Computed values

DFT (r2SCAN) run on TlSe-type In0.5Ga0.5Te, substitutional P impurity at the In site (PIn), 1 in 8 finished: lattice constant a = 8.464 Å, lattice constant c = 6.764 Å
DFT (r2SCAN) run on trigonal In5AlAs6 [P31m], neutral In monovacancy (VIn) (site 1 of 2), 36-atom cell (remark: doubtful: the moment doesn't fit the electron count, so bands are partly filled on this k-mesh) finished: computed widest gap near the Fermi level = 0.511 eV, computed gap between filled and empty levels = 0.000 eV
hybrid DFT (HSE06) run on ZrTi2VN4 [R-3m] finished: density of states within about 0.2 eV of the Fermi level = 0.347 states/eV per atom
hybrid DFT (HSE06) run on tetragonal Al2CS(110) surface [I-42d], 10.6 Å film finished: mean distance to the nearest neighbour = 2.003 Å, distance between the film's outermost nuclei = 9.172 Å, shortest distance between two atoms = 1.832 Å
hybrid DFT (HSE06) run on wolframite-type FeMoO4(001) surface, 7.3 Å film finished: magnetic moment = 0.67 μB per atom
SG4 run on trigonal Li2SrSe2(11-20) surface [P-3m1], 8.6 Å film finished: ionization energy = 4.67 eV
DFT (r2SCAN) run on YRuRh2C [Cmmm], Ir substituting for Rh, 1 in 12 finished: density of states within about 0.4 eV of the Fermi level = 0.504 states/eV per atom
SCAN run on Ga4AlSb5 [I-4], neutral Al-on-Sb antisite (next to 4 Ga), 30-atom cell, from the pure elements (remark: doubtful: it includes the strain energy of another functional's geometry) finished: formation energy = 1.54 eV
DFT-PBEsol run on La2CoCuO6 [R-3], (11-20) surface, 5.5 Å film finished: magnetic moment = 0.27 μB per atom
hybrid DFT (HSE06) run on trigonal Co4Ag5Cu3 [P3m1], substitutional Au impurity at the Ag site (AuAg) (site 5 of 5), 20% Au finished: density of states within about 0.4 eV of the Fermi level = 0.302 states/eV per atom, spin polarisation near the Fermi level = -24.49 %, net spin moment of the cell = 8.515 μB, largest spin moment on one atom = 2.325 μB
AM05 run on delafossite CuInO2 [R-3m], Mo substituting for In, 1 in 7 finished: net spin moment of the cell = 2.926 μB, largest spin moment on one atom = 2.275 μB
DFT (LDA) run on monoclinic YS2(010) surface [C2/m], 6.4 Å film finished: computed band gap = 1.42 eV
DFT (LDA) run on tetragonal FeNi6Ga [P4/mmm] finished: density of states within about 0.4 eV of the Fermi level = 0.871 states/eV per atom, spin polarisation near the Fermi level = -29.70 %, largest spin moment on one atom = 2.718 μB
DFT (LDA) run on orthorhombic HfV2P [Cmcm] finished: density of states within about 0.4 eV of the Fermi level = 0.605 states/eV per atom
r²SCAN+D3(BJ) run on orthorhombic ordered Sn0.25Ge0.75(010) surface [Imm2], 13.7 Å film, hydrogen-capped finished: computed band gap = 0.00 eV
SevenNet-0 (machine-learned potential) run on RbAgHgSe2 [C2/m], Mg substituting for Ag, 1 in 6 finished: substitution energy = -1.87 eV
DFT (r2SCAN) run on tetragonal ordered Ge0.8Si0.2 [I4_1/amd], neutral Ge-on-Si antisite defect (GeSi), 50-atom cell finished: mean outward shift of the defect site's first shell of neighbours = 0.041 Å, largest shift of a host atom = 0.041 Å
DFT (r2SCAN) run on tetragonal CuSnSb2 [I-42d] finished: volume = 29.5 Å³ per atom
DFT-PBEsol run on VCoAs, (110)-cut slab, about 8 Å thick (on the ordered crystal's own axes) finished: magnetic moment = 0.00 μB per atom
DFT (r2SCAN) run on orthorhombic CoPt2Ni [Pmm2] finished: lattice constant a = 2.668 Å, lattice constant b = 3.731 Å, lattice constant c = 5.338 Å
MS1 run on monoclinic Fe2Co2Al7 [C2/m] finished: magnetic moment = 0.27 μB per atom
DFT-PBEsol run on Sc4IrZn3 [P4/mmm], W substituting for Sc, 1 in 16 finished: substitution energy = 2.20 eV
hybrid DFT (HSE06) run on monoclinic RhSbO4 [P2_1/c] finished: computed widest gap near the Fermi level = 2.467 eV, computed gap between filled and empty levels = 2.467 eV
r²SCAN+SOC run on tetragonal Ti2RhCuAl8 [P4/mmm] finished: density of states within about 0.4 eV of the Fermi level = 0.495 states/eV per atom